Computed values

NbSeO5 in P1
functional: r2SCAN+rVV10
elastic constant C44: 55.3 GPa
elastic constant C55: 47.3 GPa
elastic constant C66: 14.0 GPa
elastic constant C14: -2.6 GPa
elastic constant C15: -3.4 GPa
elastic constant C16: 8.7 GPa

Ce2 Li6 N6 U1 in P-31m, No. 162
functional: r²SCAN
PDOS(EF) of cerium 5d orbitals per eV per atom of Ce: 0.045
PDOS(EF) of cerium 4f orbitals per eV per atom of Ce: 3.44
PDOS(EF) of uranium 6d orbitals per eV per atom of U: 0.020
PDOS(EF) of uranium 5f orbitals per eV per atom of U: 0.11
PDOS(EF) of nitrogen 2p orbitals per eV per atom of N: 0.015

In4 Mg3 Sn1 in C2/m, No. 12
functional: r²SCAN
PDOS(EF) of indium 5s orbitals per eV per atom of In: 0.13
PDOS(EF) of indium 5p orbitals per eV per atom of In: 0.37
PDOS(EF) of tin 5s orbitals per eV per atom of Sn: 0.070
PDOS(EF) of tin 5p orbitals per eV per atom of Sn: 0.45

InSe3 in P1
functional: r2SCAN+rVV10
number of electrons in occupied 5s states per In atom: 1.1
centroid of the occupied In 5s PDOS (E_VBM = 0): -6.16 eV
number of electrons in occupied 5p states per In atom: 1.6
number of electrons in occupied 4p states per Se atom: 4.3
centroid of the occupied Se 4p PDOS (E_VBM = 0): -2.92 eV

Ag1 O6 Pu1 Sr2 in C2/m, No. 12
functional: r²SCAN
energy separation to the next valence band of the same spin: 0.14 eV

F8 K3 Li2 V1 in P-3m1, No. 164
functional: r2SCAN+U shifted to the HSE06 gap
static refractive index n(0): 1.42
clamped-ion dielectric permittivity ε(∞): 2.00
RI at 589 nm: 1.42
birefringence in the long-wavelength limit: 0.003
birefringence at 589 nm: 0.003
Abbe value: 84

Mg1 N1 Y3 in Pmmm, No. 47
functional: r²SCAN
DOS at the Fermi level: 0.61 per eV per atom

Co2Ir3Pt2 in Cmmm
functional: r²SCAN
calculated Eg^SOC: 0.00 eV

As1 C2 Y4 in Cmcm, No. 63
functional: r²SCAN
elastic constant C11: 206 GPa
elastic constant C12: 54.0 GPa
elastic constant C13: 51.8 GPa
elastic constant C22: 164 GPa
elastic constant C23: 66.3 GPa
elastic constant C33: 165 GPa

Cu2 Pt2 Zr1 in C2/m, No. 12
functional: r²SCAN
optical dielectric constant (real part, 633 nm): 4.4
imaginary part of the dielectric constant at a wavelength of 633 nm: 22

Rb2Ta3S6 in Cmc21
functional: r²SCAN
density of states at the Fermi level with spin-orbit coupling: 0.28 per eV per atom
cohesive energy including spin-orbit coupling: 5.18 eV atom⁻¹

Au1 Br2 Cs1 I2 in P2_1/c, No. 14
functional: r2SCAN+rVV10
number of electrons in occupied 4p states per Br atom: 5.4
centroid of the occupied Br 4p PDOS (E_VBM = 0): -1.93 eV

I6 K2 O18 Ti1 in R-3, No. 148
functional: r²SCAN
electron effective mass for density of states calculations: 6.2 m_e
NC (300 K): 3.9e+20 cm^-3
energy difference between the first and second conduction bands: 0.00 eV
hole mass: 7.2 m_e
valence band DOS mass: 6.9 m_e
NV (300 K): 4.6e+20 cm^-3

YAu2Sb in I4/mmm
functional: r²SCAN
mean Bader atomic volume of yttrium: 14.7 Å³
mean Bader atomic volume of gold: 23.8 Å³
mean Bader atomic volume of antimony: 24.8 Å³

Ag4 Ba2 Ga3 Mg1 in P-4m2, No. 115
functional: r²SCAN
heat of formation: -0.28 eV atom⁻¹

Mg6 Y1 Zr1 in P-6m2, No. 187
functional: r²SCAN
heat of formation: -0.01 eV atom⁻¹